| crystal | system | theory | remark | result |
|---|---|---|---|---|
| a-In–Ga–Zn–O with cation ratio In:Ga:Zn = 1:3:6 | O atom (bonded to 3 Ga and 1 Zn; 2.49 Å from the defect) at an O vacancy with one H 3.7 Å away (charge -1; as H on metal; the missing O was bonded to 1 Ga and 3 Zn; the metals nearest to the vacant site are Ga at 1.3 Å, Ga at 1.7 Å, Zn at 2.3 Å, Zn at 3.3 Å and Zn at 3.4 Å) | DFT (r2SCAN) | not checked against measurements; a learned potential made the glass; metals trap two of the electrons, and in HSE06 such forms are almost never as stable as charge +1; without the cell's charged background, about 0.2 eV higher per unit of positive charge; with the core hole its sign may differ | initial-state O 1s core-level binding energy shift relative to the O average in the defect-free film 0.93 eV; defect-induced initial-state shift in the O 1s binding energy of the same atom 0.05 eV |
| a-In–Ga–Zn–O with cation ratio In:Ga:Zn = 1:4:1 | O atom (bonded to 2 In, 1 Ga and 1 Zn; 3.42 Å from the defect) at an O vacancy (charge 0; the missing O was bonded to 2 Ga; nearest metals Ga at 1.7 Å, Ga at 1.7 Å, Zn at 2.7 Å, Ga at 2.9 Å and Zn at 3.1 Å) | DFT (r2SCAN) | not checked against measurements; a learned potential made the glass; with the core hole its sign may differ | initial-state O 1s core-level binding energy shift relative to the O average in the defect-free film -0.27 eV; defect-induced initial-state shift in the O 1s binding energy of the same atom 0.11 eV |
| amorphous indium gallium oxide with an atomic In:Ga ratio of 2:1 | O atom (neighbours Ga at 1.83 Å (which has 4 O), In at 2.14 Å (7 O), In at 2.33 Å (5 O); H at 2.24 Å; 2.24 Å from the defect) at an O vacancy holding one H (charge -1; as H on metal; the missing O was bonded to 2 In and 1 Ga; nearest metals Ga at 1.6 Å, In at 1.9 Å, In at 2.4 Å, In at 3.1 Å and Ga at 3.1 Å) | DFT (r2SCAN) | not checked against measurements; a learned potential made the glass; metals trap two of the electrons, and in HSE06 such forms are almost never as stable as charge +1; without the cell's charged background, about 0.2 eV higher per unit of positive charge; with the core hole its sign may differ | initial-state O 1s core-level binding energy shift relative to the O average in the defect-free film -0.04 eV; defect-induced initial-state shift in the O 1s binding energy of the same atom -0.67 eV |
| amorphous gallium zinc oxide with an atomic Ga:Zn ratio of 1:5 | O atom (bonded to 1 Ga and 3 Zn; to 3 Zn without the defect; 2.90 Å from the defect) at interstitial H (charge -1; as H on metal; nearest metals Zn at 1.7 Å, Zn at 1.8 Å, Zn at 2.9 Å, Zn at 3.0 Å and Ga at 3.1 Å) | DFT (r2SCAN) | not checked against measurements; a learned potential made the glass; usually not the lowest form at this charge; without the cell's charged background, about 0.2 eV higher per unit of positive charge; with the core hole its sign may differ | initial-state O 1s core-level binding energy shift relative to the O average in the defect-free film 0.05 eV; defect-induced initial-state shift in the O 1s binding energy of the same atom 0.24 eV |
| a-In–Ga–Zn–O with cation ratio In:Ga:Zn = 10:1:1 | O atom (bonded to 2 In and 1 Ga; to 3 In and 1 Ga without the defect; 1.68 Å from the defect) at interstitial H (charge -1; as a hydroxyl; nearest metals In at 2.4 Å, In at 2.5 Å, In at 2.7 Å, In at 2.9 Å and Ga at 3.2 Å) | DFT (r2SCAN) | not checked against measurements; a learned potential made the glass; it may ionize in a larger cell; metals trap two of the electrons, and in HSE06 such forms are almost never as stable as charge +1; includes a lasting rearrangement of the glass; without the cell's charged background, about 0.2 eV higher per unit of positive charge; with the core hole its sign may differ | initial-state O 1s core-level binding energy shift relative to the O average in the defect-free film -0.11 eV; defect-induced initial-state shift in the O 1s binding energy of the same atom -0.05 eV |
| amorphous indium gallium oxide with an atomic In:Ga ratio of 1:5 | O atom (bonded to 1 In and 3 Ga; 3.65 Å from the defect) at interstitial H (charge -1; as a hydroxyl; nearest metals Ga at 2.6 Å, In at 2.7 Å, Ga at 2.8 Å, Ga at 2.9 Å and Ga at 3.2 Å) | DFT (r2SCAN) | not checked against measurements; a learned potential made the glass; metals trap two of the electrons, and in HSE06 such forms are almost never as stable as charge +1; includes a lasting rearrangement of the glass; without the cell's charged background, about 0.2 eV higher per unit of positive charge; with the core hole its sign may differ | initial-state O 1s core-level binding energy shift relative to the O average in the defect-free film 0.23 eV; defect-induced initial-state shift in the O 1s binding energy of the same atom 0.43 eV |
| Ga<sub>2</sub>O<sub>3</sub> in the amorphous state | O atom (bonded to 4 Ga; 3.76 Å from the defect) at interstitial H (charge +1; as a hydroxyl; nearest metals Ga at 2.4 Å, Ga at 2.4 Å, Ga at 2.6 Å, Ga at 2.7 Å and Ga at 3.4 Å) | DFT (r2SCAN) | not checked against measurements; a learned potential made the glass; without the cell's charged background, about 0.2 eV higher per unit of positive charge; with the core hole its sign may differ | initial-state O 1s core-level binding energy shift relative to the O average in the defect-free film 0.04 eV; defect-induced initial-state shift in the O 1s binding energy of the same atom 0.25 eV |
| a-In–Ga–Zn–O with cation ratio In:Ga:Zn = 1:3:2 | O atom (bonded to 1 Ga and 2 Zn; to 1 Ga and 3 Zn without the defect; 2.16 Å from the defect) at interstitial H (charge -1; as a hydroxyl; nearest metals Zn at 2.4 Å, Zn at 2.4 Å, Zn at 2.4 Å, Ga at 2.6 Å and In at 2.7 Å) | DFT (r2SCAN) | not checked against measurements; a learned potential made the glass; metals trap two of the electrons, and in HSE06 such forms are almost never as stable as charge +1; includes a lasting rearrangement of the glass; without the cell's charged background, about 0.2 eV higher per unit of positive charge; with the core hole its sign may differ | initial-state O 1s core-level binding energy shift relative to the O average in the defect-free film -0.40 eV; defect-induced initial-state shift in the O 1s binding energy of the same atom -0.65 eV |
| amorphous indium zinc oxide with an atomic In:Zn ratio of 2:1 | O atom (bonded to 2 In and 2 Zn; 3.57 Å from the defect) at interstitial H (charge +1; as a hydroxyl; nearest metals In at 2.5 Å, In at 2.6 Å, Zn at 2.7 Å, In at 2.8 Å and Zn at 2.9 Å) | DFT (r2SCAN) | not checked against measurements; a learned potential made the glass; without the cell's charged background, about 0.2 eV higher per unit of positive charge; with the core hole its sign may differ | initial-state O 1s core-level binding energy shift relative to the O average in the defect-free film -0.01 eV; defect-induced initial-state shift in the O 1s binding energy of the same atom 0.26 eV |
| a-In–Ga–Zn–O with cation ratio In:Ga:Zn = 3:2:1 | O atom (bonded to 2 In and 1 Zn; to 2 In and 2 Zn without the defect; 2.70 Å from the defect) at an O vacancy (charge 0; the missing O was bonded to 1 In, 1 Ga and 2 Zn; nearest metals Ga at 1.7 Å, Zn at 2.0 Å, In at 2.4 Å, Zn at 2.5 Å and Ga at 3.2 Å) | DFT (r2SCAN) | not checked against measurements; a learned potential made the glass; with the core hole its sign may differ | initial-state O 1s core-level binding energy shift relative to the O average in the defect-free film -0.27 eV; defect-induced initial-state shift in the O 1s binding energy of the same atom -0.14 eV |
| amorphous In-Ga-Zn oxide (In:Ga:Zn = 3:1:1) | O atom (neighbours Ga at 1.86 Å (which has 4 O), In at 2.06 Å (4 O), In at 2.18 Å (6 O)), defect-free, quenched sample 5 | DFT (r2SCAN) | not checked against measurements; a learned potential made the glass | initial-state O 1s core-level binding energy shift relative to the O average in the defect-free film -0.03 eV |
| amorphous gallium zinc oxide with an atomic Ga:Zn ratio of 5:1 | O atom (bonded to 2 Ga and 1 Zn; 2.85 Å from the defect) at an O vacancy (charge 0; the missing O was bonded to 3 Ga; nearest metals Ga at 1.5 Å, Ga at 1.5 Å, Ga at 2.0 Å, Ga at 3.2 Å and Zn at 3.3 Å) | DFT (r2SCAN) | not checked against measurements; a learned potential made the glass; with the core hole its sign may differ | initial-state O 1s core-level binding energy shift relative to the O average in the defect-free film -0.01 eV; defect-induced initial-state shift in the O 1s binding energy of the same atom -0.56 eV |
| InGaZnO<sub>4</sub> quenched into the amorphous state at 3 K ps⁻¹ | O atom (bonded to 2 In and 1 Zn; 3.59 Å from the defect) at an O vacancy with one H 2.2 Å away (charge -1; as H on metal; the missing O was bonded to 1 In, 1 Ga and 2 Zn; the metals nearest to the vacant site are Ga at 1.7 Å, Zn at 1.8 Å, Zn at 2.3 Å, In at 2.4 Å and Zn at 2.9 Å) | DFT (r2SCAN) | not checked against measurements; a learned potential made the glass; metals trap two of the electrons, and in HSE06 such forms are almost never as stable as charge +1; without the cell's charged background, about 0.2 eV higher per unit of positive charge; with the core hole its sign may differ | initial-state O 1s core-level binding energy shift relative to the O average in the defect-free film -0.61 eV; defect-induced initial-state shift in the O 1s binding energy of the same atom -0.19 eV |
| amorphous Ga-Zn oxide (Ga:Zn = 2:1) | O atom (bonded to 3 Ga; 3.81 Å from the defect) at an O vacancy (charge +2; the missing O was bonded to 2 Ga and 1 Zn; nearest metals Zn at 2.6 Å, Zn at 3.0 Å, Ga at 3.1 Å, Ga at 3.2 Å and Ga at 3.6 Å) | DFT (r2SCAN) | not checked against measurements; a learned potential made the glass; without the cell's charged background, about 0.2 eV higher per unit of positive charge; with the core hole its sign may differ | initial-state O 1s core-level binding energy shift relative to the O average in the defect-free film 0.18 eV; defect-induced initial-state shift in the O 1s binding energy of the same atom 0.31 eV |
| amorphous indium zinc oxide with an atomic In:Zn ratio of 1:5 | O atom (bonded to 4 Zn; 3.19 Å from the defect) at interstitial H (charge +1; as a hydroxyl; nearest metals Zn at 2.3 Å, Zn at 2.4 Å, Zn at 2.8 Å, Zn at 2.8 Å and Zn at 2.8 Å) | DFT (r2SCAN) | not checked against measurements; a learned potential made the glass; without the cell's charged background, about 0.2 eV higher per unit of positive charge; with the core hole its sign may differ | initial-state O 1s core-level binding energy shift relative to the O average in the defect-free film -0.13 eV; defect-induced initial-state shift in the O 1s binding energy of the same atom 0.02 eV |
| amorphous indium zinc oxide with an atomic In:Zn ratio of 1:2 | O atom (bonded to 3 In and 1 Zn; 3.86 Å from the defect) at interstitial H (charge -1; as a hydroxyl; nearest metals In at 2.4 Å, Zn at 2.5 Å, Zn at 2.5 Å, In at 2.6 Å and Zn at 3.4 Å) | DFT (r2SCAN) | not checked against measurements; a learned potential made the glass; it may ionize in a larger cell; metals trap two of the electrons, and in HSE06 such forms are almost never as stable as charge +1; without the cell's charged background, about 0.2 eV higher per unit of positive charge; with the core hole its sign may differ | initial-state O 1s core-level binding energy shift relative to the O average in the defect-free film -0.23 eV; defect-induced initial-state shift in the O 1s binding energy of the same atom -0.05 eV |
| a-In–Ga–Zn–O with cation ratio In:Ga:Zn = 1:2:1 | O atom (bonded to 2 In and 1 Zn; 3.14 Å from the defect) at interstitial H (charge -1; as H on metal; nearest metals Zn at 1.7 Å, Ga at 1.9 Å, Zn at 2.4 Å, Ga at 2.5 Å and In at 3.4 Å) | DFT (r2SCAN) | not checked against measurements; a learned potential made the glass; usually not the lowest form at this charge; without the cell's charged background, about 0.2 eV higher per unit of positive charge; with the core hole its sign may differ | initial-state O 1s core-level binding energy shift relative to the O average in the defect-free film -0.57 eV; defect-induced initial-state shift in the O 1s binding energy of the same atom 0.02 eV |
| amorphous indium gallium oxide with an atomic In:Ga ratio of 1:2 | O atom (bonded to 2 In and 1 Ga; 2.95 Å from the defect) at an O vacancy (charge 0; the missing O was bonded to 1 In and 2 Ga; nearest metals Ga at 1.5 Å, In at 1.5 Å, Ga at 2.5 Å, Ga at 3.3 Å and In at 3.4 Å) | DFT (r2SCAN) | not checked against measurements; a learned potential made the glass; with the core hole its sign may differ | initial-state O 1s core-level binding energy shift relative to the O average in the defect-free film -0.40 eV; defect-induced initial-state shift in the O 1s binding energy of the same atom -0.10 eV |
| amorphous indium gallium oxide with an atomic In:Ga ratio of 1:1 | O atom (bonded to 2 In and 1 Ga; 3.08 Å from the defect) at interstitial H (charge +1; as a hydroxyl; nearest metals Ga at 2.4 Å, In at 2.6 Å, In at 2.6 Å, In at 2.7 Å and In at 2.9 Å) | DFT (r2SCAN) | not checked against measurements; a learned potential made the glass; without the cell's charged background, about 0.2 eV higher per unit of positive charge; with the core hole its sign may differ | initial-state O 1s core-level binding energy shift relative to the O average in the defect-free film -0.11 eV; defect-induced initial-state shift in the O 1s binding energy of the same atom 0.07 eV |
| amorphous Ga-Zn oxide (Ga:Zn = 1:1) | O atom (bonded to 2 Ga and 1 Zn; 2.93 Å from the defect) at an O vacancy holding two H (charge +2; as one H on metal and a hydroxyl; the missing O was bonded to 2 Ga and 1 Zn; nearest metals Ga at 1.9 Å, Ga at 1.9 Å, Ga at 3.5 Å, Zn at 3.8 Å and Ga at 3.8 Å) | DFT (r2SCAN) | not checked against measurements; a learned potential made the glass; includes a lasting rearrangement of the glass; without the cell's charged background, about 0.2 eV higher per unit of positive charge; with the core hole its sign may differ | initial-state O 1s core-level binding energy shift relative to the O average in the defect-free film 0.38 eV; defect-induced initial-state shift in the O 1s binding energy of the same atom 0.19 eV |
| amorphous In-Ga-Zn oxide (In:Ga:Zn = 1:1:2) | O atom (bonded to 4 Zn; 3.84 Å from the defect) at an O vacancy with one H 2.1 Å away (charge -1; as H on metal; the missing O was bonded to 1 Ga and 3 Zn; the metals nearest to the vacant site are Ga at 1.5 Å, Zn at 1.7 Å, Zn at 1.8 Å, Zn at 2.0 Å and Zn at 3.3 Å) | DFT (r2SCAN) | not checked against measurements; a learned potential made the glass; it may ionize in a larger cell; metals trap two of the electrons, and in HSE06 such forms are almost never as stable as charge +1; without the cell's charged background, about 0.2 eV higher per unit of positive charge; with the core hole its sign may differ | initial-state O 1s core-level binding energy shift relative to the O average in the defect-free film -0.11 eV; defect-induced initial-state shift in the O 1s binding energy of the same atom 0.03 eV |
| amorphous In-Zn oxide (In:Zn = 5:1) | O atom (bonded to 3 In; 3.35 Å from the defect) at an O vacancy holding one H (charge +1; as H on metal; the missing O was bonded to 2 In and 2 Zn; nearest metals Zn at 1.9 Å, In at 2.2 Å, In at 2.3 Å, Zn at 2.7 Å and In at 3.8 Å) | DFT (r2SCAN) | not checked against measurements; a learned potential made the glass; without the cell's charged background, about 0.2 eV higher per unit of positive charge; with the core hole its sign may differ | initial-state O 1s core-level binding energy shift relative to the O average in the defect-free film -0.33 eV; defect-induced initial-state shift in the O 1s binding energy of the same atom 0.08 eV |
| a-In–Ga–Zn–O with cation ratio In:Ga:Zn = 2:3:1 | O atom (bonded to 1 In and 2 Ga; to 2 In and 2 Ga without the defect; 2.19 Å from the defect) at an O vacancy holding two H (charge 0; as two H on metals; the missing O was bonded to 2 In and 2 Ga; nearest metals Ga at 2.2 Å, In at 2.3 Å, In at 2.4 Å, Ga at 2.5 Å and In at 3.4 Å) | DFT (r2SCAN) | not checked against measurements; a learned potential made the glass; with the core hole its sign may differ | initial-state O 1s core-level binding energy shift relative to the O average in the defect-free film -0.42 eV; defect-induced initial-state shift in the O 1s binding energy of the same atom 0.04 eV |
| amorphous indium zinc oxide with an atomic In:Zn ratio of 1:3 | O atom (bonded to 3 In and 1 Zn; 3.44 Å from the defect) at an O vacancy with one H 3.4 Å away (charge -1; as H on metal; the missing O was bonded to 3 In and 1 Zn; the metals nearest to the vacant site are In at 1.7 Å, Zn at 2.0 Å, Zn at 2.2 Å, Zn at 2.7 Å and Zn at 3.0 Å) | DFT (r2SCAN) | not checked against measurements; a learned potential made the glass; it may ionize in a larger cell; metals trap two of the electrons, and in HSE06 such forms are almost never as stable as charge +1; without the cell's charged background, about 0.2 eV higher per unit of positive charge; with the core hole its sign may differ | initial-state O 1s core-level binding energy shift relative to the O average in the defect-free film -0.19 eV; defect-induced initial-state shift in the O 1s binding energy of the same atom -0.10 eV |
| a-In–Ga–Zn–O with cation ratio In:Ga:Zn = 5:1:6 | O atom (bonded to 1 In and 3 Zn; 3.09 Å from the defect) at two interstitial H from a split H2 (charge 0; as one H on metal and a hydroxyl; the metals nearest to either H are Zn at 1.7 Å, Zn at 1.8 Å, In at 2.7 Å, Zn at 2.7 Å and Zn at 2.7 Å) | DFT (r2SCAN) | not checked against measurements; a learned potential made the glass; with the core hole its sign may differ | initial-state O 1s core-level binding energy shift relative to the O average in the defect-free film 0.26 eV; defect-induced initial-state shift in the O 1s binding energy of the same atom 0.04 eV |
| amorphous indium gallium oxide with an atomic In:Ga ratio of 3:1 | O atom (bonded to 3 In and 1 Ga; to 2 In and 1 Ga without the defect; 3.79 Å from the defect) at an O vacancy holding one H (charge +1; as H on metal; the missing O was bonded to 3 In and 1 Ga; nearest metals In at 2.1 Å, Ga at 2.2 Å, In at 2.2 Å, In at 2.5 Å and In at 3.4 Å) | DFT (r2SCAN) | not checked against measurements; a learned potential made the glass; without the cell's charged background, about 0.2 eV higher per unit of positive charge; with the core hole its sign may differ | initial-state O 1s core-level binding energy shift relative to the O average in the defect-free film 0.18 eV; defect-induced initial-state shift in the O 1s binding energy of the same atom 0.09 eV |
| amorphous Ga-Zn oxide (Ga:Zn = 1:2) | O atom (bonded to 1 Ga and 3 Zn; 3.18 Å from the defect) at an O vacancy with one H 3.9 Å away (charge -1; as H on metal; the missing O was bonded to 4 Zn; the metals nearest to the vacant site are Zn at 1.6 Å, Zn at 1.8 Å, Zn at 1.9 Å, Zn at 2.1 Å and Zn at 2.9 Å) | DFT (r2SCAN) | not checked against measurements; a learned potential made the glass; it may ionize in a larger cell; metals trap two of the electrons, and in HSE06 such forms are almost never as stable as charge +1; without the cell's charged background, about 0.2 eV higher per unit of positive charge; with the core hole its sign may differ | initial-state O 1s core-level binding energy shift relative to the O average in the defect-free film -0.42 eV; defect-induced initial-state shift in the O 1s binding energy of the same atom -0.15 eV |
| a-In–Ga–Zn–O with cation ratio In:Ga:Zn = 4:1:1 | O atom (bonded to 4 In; 2.95 Å from the defect) at an O vacancy (charge 0; the missing O was bonded to 3 In; nearest metals In at 1.7 Å, In at 2.1 Å, In at 2.5 Å, In at 3.1 Å and In at 3.1 Å) | DFT (r2SCAN) | not checked against measurements; a learned potential made the glass; it may ionize in a larger cell; with the core hole its sign may differ | initial-state O 1s core-level binding energy shift relative to the O average in the defect-free film 0.29 eV; defect-induced initial-state shift in the O 1s binding energy of the same atom 0.15 eV |
| a-In–Ga–Zn–O with cation ratio In:Ga:Zn = 2:1:3 | O atom (bonded to 2 In and 2 Zn; 2.52 Å from the defect) at interstitial H (charge -1; as a hydroxyl; nearest metals Zn at 2.1 Å, Zn at 2.3 Å, Zn at 2.4 Å, In at 2.5 Å and In at 2.7 Å) | DFT (r2SCAN) | not checked against measurements; a learned potential made the glass; the structure isn't a minimum in HSE06; metals trap two of the electrons, and in HSE06 such forms are almost never as stable as charge +1; includes a lasting rearrangement of the glass; without the cell's charged background, about 0.2 eV higher per unit of positive charge; with the core hole its sign may differ | initial-state O 1s core-level binding energy shift relative to the O average in the defect-free film -0.12 eV; defect-induced initial-state shift in the O 1s binding energy of the same atom -0.28 eV |
| amorphous indium zinc oxide with an atomic In:Zn ratio of 1:1 | O atom (bonded to 1 In and 3 Zn; 3.19 Å from the defect) at an O vacancy (charge 0; the missing O was bonded to 1 In and 2 Zn; nearest metals Zn at 1.4 Å, Zn at 1.7 Å, In at 1.9 Å, Zn at 3.4 Å and Zn at 3.5 Å) | DFT (r2SCAN) | not checked against measurements; a learned potential made the glass; with the core hole its sign may differ | initial-state O 1s core-level binding energy shift relative to the O average in the defect-free film 0.12 eV; defect-induced initial-state shift in the O 1s binding energy of the same atom 0.01 eV |